monoclinic HfO2 [#14], defect pair of the lithium interstitial and a titanium-on-hafnium substitution (Li_i–Ti_Hf), charge -1, spin 1, about C1 symmetry, nucleus: O with 2 Hf at 2.00 to 2.02 Å and 1 Ti at 2.09 Å, 2.09 Å from the atom with the most spin / HSE / oxygen-17 hyperfine interaction tensor eigenvalue closest to zero: 0.03 MHz / oxygen-17 hyperfine interaction tensor eigenvalue with the middle absolute value: 1.97 MHz / ¹⁷O principal hyperfine coupling constant (largest in magnitude): 2.60 MHz / core-polarization contribution to the ¹⁷O isotropic hyperfine coupling constant: -0.19 MHz
m-ZrO2, defect pair of a silicon-on-zirconium substitution and a germanium-on-zirconium substitution (SiZr–GeZr), charge +1, spin 1/2, about C1 symmetry, nucleus: O with 3 Zr at 2.03 to 2.21 Å, 2.79 Å from the atom with the most spin / HSE / oxygen-17 hyperfine interaction tensor eigenvalue closest to zero: -0.04 MHz / oxygen-17 hyperfine interaction tensor eigenvalue with the middle absolute value: -0.19 MHz / ¹⁷O principal hyperfine coupling constant (largest in magnitude): -13.0 MHz / core-polarization contribution to the ¹⁷O isotropic hyperfine coupling constant: 3.48 MHz
α-Al2O3 [R-3c], N on O's site next to Zn on Al's site, charge +1, spin 1/2, about C1 symmetry, nucleus: O with 1 N at 1.42 Å, 1 Zn at 1.97 Å and 2 Al at 1.99 to 2.16 Å, 1.42 Å from the atom with the most spin / HSE (remark: this charge is never the stable one) / oxygen-17 hyperfine interaction tensor eigenvalue closest to zero: 7.20 MHz / oxygen-17 hyperfine interaction tensor eigenvalue with the middle absolute value: 10.8 MHz / ¹⁷O principal hyperfine coupling constant (largest in magnitude): -60.9 MHz / core-polarization contribution to the ¹⁷O isotropic hyperfine coupling constant: 16.6 MHz